Computed values

zinc-blende Si0.5Ge0.5, Ni_Si defect, an ordered alloy, charge -1, spin 1/2, about Cs symmetry, nucleus: Ni with 4 Ge at 2.29 to 2.35 Å, part of the defect and with the most spin / DD-PBE0 on HSE06 geometries (remark: not checked against measurements; not the lowest state that a search found; not HSE06's ground state) / C_Q(⁶¹Ni) -31.7 MHz